DFT results

crystal & symmetry & system & theory & remark & result \\
\hline
SnCu$_3$ & Pmmn & (0 1 0) surface plane, D0a, axes a > c > b, relaxed 1×1 slab of 17.1 Å, cut through a 2.14 Å layer spacing, mixed Cu–Sn termination on each side, for the Cu 0.35 Å under the outermost atom & r²SCAN & - & atomic displacement along the outward surface normal from the bulk-truncated position -0.08 angstrom; lateral displacement relative to the bulk-terminated position 0.01 angstrom; net Bader charge -0.07 e; nearest-neighbor Cu-Cu distance 2.585 angstrom \\
amorphous InGaZnO$_4$ surface with 6.9 OH groups per nm² & - & band of the rock of CH3 bonded to C (mixed with the twist of CH2 bonded to C and Zn; the lower in wavenumber of 2 such; 2 modes per cell) at the reacting site before the step O-H* + O-ZnEt* → (O)2Zn* + C2H6 (earlier: ZnEt2 binds at O-H and loses Et as C2H6), slab model with a cell area of 1.2 nm² & GGA-PBEsol & not checked against measurements; one small patch, and a learned potential made the glass & IR intensity per cell with the field normal to the surface 1.2 km/mol \\
amorphous mixed oxide of indium, gallium and zinc in the atomic proportions 2:1:2 & - & O atom (bonded to 1 In and 2 Ga; 2.79 Å from the defect) at two interstitial H from a split H2 (charge 0; as one H on metal and a hydroxyl; the metals nearest to either H are In at 1.9 Å, Zn at 2.4 Å, Zn at 2.4 Å, Zn at 2.5 Å and Zn at 2.5 Å) & HSE06 on r2SCAN geometries & such values missed their lab check; a learned potential made the glass; the sign means little, as η is near 1 & ¹⁷O NMR quadrupolar coupling parameter C_Q 5.13 MHz \\
W-on-Hf substitution near the interface between an amorphous HfO$_2$ overlayer and a WS$_2$ monolayer & - & 2.8 Å from interface 1 in a-HfO$_2$, coordinated by 6 O & TASK & one site in one model; one charge is only metastable; not converged with the cell's size; the same calculation in HSE06 missed its lab check & energy separation from the monolayer WS$_2$ VBM up to the (+2/+1) transition level 2.24 eV; energy separation from the monolayer WS$_2$ VBM up to the (+1/0) transition level 3.10 eV \\
amorphous mixed oxide of indium, gallium and zinc in the atomic proportions 2:1:1 & - & Ga atom (bonded to 4 O and 1 H; to 5 O without the defect; 2.02 Å from the defect) at an O vacancy holding one H (charge -1; as H on metal; the missing O was bonded to 1 In and 2 Ga; nearest metals Ga at 1.9 Å, Ga at 2.0 Å, In at 2.3 Å, In at 3.0 Å and Zn at 3.5 Å) & HSE06 on r2SCAN geometries & such values missed their lab check; a learned potential made the glass; it may ionize in a larger cell; metals trap two of the electrons, and in HSE06 such forms are almost never as stable as charge +1 & C_Q(⁷¹Ga) 31.7 MHz \\
surface reaction SiH$_2$Cl_ads → SiHCl_ads + H_ads on C54-type TiSi$_2$(131) terminated by both Si and Ti atoms (axis convention a < b < c) & - & - & r2SCAN+rVV10//rev-vdW-DF2 & the same calculation in rev-vdW-DF2 missed its lab check & activation energy (E$_a$) relative to the adsorbed reactant state 0.39 eV \\
4H-SiC(000-1), with one H on each top C atom, after adsorbing 3.1 HCl per nm² & - & 0.98 nm² cell & r2SCAN+rVV10 & a rebuilt layer, which a real surface needn't reach; on the hexagonally stacked one of this polytype's two terraces; this method missed its lab check on level shifts & energy of the highest occupied electronic state in the slab's upper half, with the vacuum level at zero -4.99 eV; vacuum-referenced CBM projected on the upper half of the slab -2.06 eV \\
alpha-quartz silica & P3$_2$21 & C$_\text{O}$–As$_\text{Si}$, net spin moment: 1 μB for charge 0, 0 μB for charge -1 & HSE & it has rearranged away from the named sites; such values missed their lab check & spectral width of the emission at T = 0 K (e⁻ capture, initial q = 0) 0.63 eV; emission FWHM at 0 K for hole capture in charge state -1 0.63 eV \\
clean (110) surface of molybdenum & - & surface Mo atom (bonded to H and 10 Mo, and to C and Ru of the adsorbate; 0.1 Å above the adsorbate-free surface's top heavy atom) beside intact adsorbed (benzene)(1,3-cyclohexadiene)ruthenium, coverage 0.89 × 10¹⁴ cm⁻² & PBEsol ΔSCF on r2SCAN+rVV10 geometries & its lab check passed, but had no case like this; partly dissociated, with a bond stretched by over 18% & Mo 3d5/2 core-level binding energy (CLBE, Fermi-level reference, aligned to one measured peak) 227.78 eV; Mo 3d5/2 relative binding energy (substrate line set to zero) -0.11 eV \\
diffusion of the pair of substitutional Cl and a vacancy on Si sites along the (110) twin boundary in MnP-type NiSi & - & - & GGA-PBEsol & not checked against measurements & E$_{seg}$ relative to the same defect in bulk NiSi (negative = bound) -1.27 eV \\
indium phosphide (InP) & F-43m & primary knock-on phosphorus atom, single 9.09 eV recoil event, 4 In nearest neighbours, 144-atom supercell at 0 K, initial velocity ~3° from [111] and 68° from the vector to one of those neighbours, aimed to miss the In atom 4.4 Å ahead by 2.2 Å & r2SCAN molecular dynamics & - & PE at 39.33 fs, referenced to the perfect lattice 6.17 eV; PE at 62.14 fs, referenced to the perfect lattice 8.26 eV; PE at 88.23 fs, referenced to the perfect lattice 8.02 eV; PE at 129.97 fs, referenced to the perfect lattice 7.90 eV; PE at 192.58 fs, referenced to the perfect lattice 7.34 eV; PE at 291.71 fs, referenced to the perfect lattice 7.63 eV \\
near-interface V_C at Al$_2$O$_3$/4H-SiC(0001) & - & 4.0 Å into the 4H-SiC from interface 1, the Si face, (0001), of 4H-SiC against Al2O3, at a site bonded to 4 Si, Fermi level at the VBM of 4H-SiC, against graphite & HISS & one site in one model; not checked against measurements & defect formation energy in charge state +2 1.39 eV; defect formation energy in charge state +1 3.24 eV; defect formation energy in charge state 0 5.19 eV; defect formation energy in charge state -1 8.39 eV; defect formation energy in charge state -2 11.64 eV \\